Calculated properties

formula & symmetry & case & theory & remark & result \\
\hline
SrAg$_2$GaSn & Imm2, orthorhombic & neutral antisite Ag on the Ga sublattice, 25-atom cell, from the pure elements & SevenNet-0 (machine-learned potential) & - & energy of formation 0.6 eV \\
Fe$_2$RuB$_3$ & R32, rhombohedral & - & PBEsol & - & DOS within ~0.4 eV of E$_F$ 0.456 states/eV per atom; excess enthalpy over a mechanical mixture of P$\bar{6}$m2 RuB and P$\bar{6}$m2 FeB 36.55 meV per atom \\
MnNi2Zn & I4/mmm & (100) surface, 3.7 Å film & PBEsol & - & work function φ 4.5 eV \\
VPt$_4$SSe$_9$ & P3m1, trigonal & - & vdW-DF-C09 & - & DOS within ~0.4 eV of E$_F$ 0.324 states/eV per atom; spin polarization around the Fermi energy 51.76 %; largest single-site spin moment (m$_{max}$) 1.600 μB \\
BaSnRhGe$_2$ & Fmm2, orthorhombic & - & HSE06 & - & DOS within ~0.4 eV of E$_F$ 0.336 states/eV per atom \\
Ba$_2$MgBi$_2$ & Cmc2$_1$, orthorhombic & (110) surface plane, 4.8 Å film & HSEsol & - & E$_{vac}$ − E$_{CBM}$ 2.1 eV \\
V$_4$Pd & Fmmm, orthorhombic & - & PET-OMat-S (machine-learned potential) & - & arithmetic mean of the Voigt and Reuss shear moduli 40.75 GPa; E$_{VRH}$ 113.5 GPa; Hill-averaged Poisson ratio 0.392; polycrystalline P-wave velocity 5.556 km s⁻¹; speed of sound (shear waves, polycrystal) 2.338 km s⁻¹; Debye temperature Θ$_D$ from the average sound velocity 328.0 K \\
Ca$_2$ScSbO$_6$ & Fm$\bar{3}$m, cubic & - & PBEsol & - & highest Γ-point phonon frequency of the simulation cell 862.5 cm^-1 \\
LiZrMn$_2$Se$_6$ & P$\bar{3}$m1, trigonal & neutral antisite Li on the Mn sublattice, 30-atom cell & r²SCAN+rVV10 & - & average outward displacement of the defect's nearest neighbors 0.135 Å; largest displacement magnitude among host-lattice atoms 0.262 Å \\
TiMo$_3$ & Fm$\bar{3}$m, cubic & (110) surface plane, 8.8 Å film & r2SCAN & - & work function φ 4.5 eV \\
K$_3$ScF$_6$ & C2/m, monoclinic & - & PBEsol & - & atomic volume 17 Å³ per atom \\
Sc4GeSe3 & I4/mmm & neutral Se vacancy (site 1 of 2), 32-atom cell & HSE06 & - & DOS within ~0.4 eV of E$_F$ 0.334 states/eV per atom \\
ordered Ba$_{0.5}$Sr$_{0.5}$AuSn & Imm2, orthorhombic & - & PBEsol & - & average bond length from Sr to its 12 closest atoms 3.520 Å \\
SrMnF$_6$ & R$\bar{3}$m, rhombohedral & - & SevenNet-l3i5 (machine-learned potential) & - & atomic volume 13 Å³ per atom \\
NaLi3H4Se4 & P2 & - & HSE06 & - & electron effective mass m* 0.39 m_e \\
NaFeSO4F & P-1 & - & mBEEF & - & largest single-site spin moment (m$_{max}$) 3.688 μB \\
Ga$_3$BN$_2$P$_2$ & P3m1, trigonal & (11$\bar{2}$0) surface plane, 8.3 Å film & MGGAC & - & E$_{vac}$ − E$_{VBM}$ 5.5 eV \\
MgCoO3 & R-3 & (0001) surface, 18.0 Å film & vdW-DF & doubtful: it includes the strain energy of another functional's geometry & γ$_{surf}$ 1.2 J m⁻² \\
Y$_3$CoTe & P2$_1$/m, monoclinic & (110) surface plane, 10.4 Å film & SG4 & doubtful: it includes the strain energy of another functional's geometry & γ$_{surf}$ 1.3 J m⁻² \\
KH$_8$N$_3$ & C222$_1$, orthorhombic & P at the N position (3-fold site), 8.33% P & B1WC & - & computed largest spacing between adjacent energy levels near the Fermi level 3.386 eV; computed energy gap between occupied and unoccupied states 3.386 eV \\
Ti$_5$Mn$_3$In & Imm2, orthorhombic & - & BEEF-vdW & doubtful: it includes the strain energy of another functional's geometry & excess enthalpy over a mechanical mixture of I4/mmm Ti$_8$In and I4/mmm Mn$_8$In -191.1 meV per atom \\
ZrTi6SnSi3 & R3m & - & r2SCAN & - & heat of formation -0.6 eV per atom \\
Si2GeSn & P2/m & - & r2SCAN & - & heat of formation 0.1 eV per atom \\
Ta3WRu2 & - & (101) film, about 9 Å thick ({310} on the underlying cubic axes), with Pt for the outermost Ru & HSE03 & - & computed E$_g$ 0.0 eV \\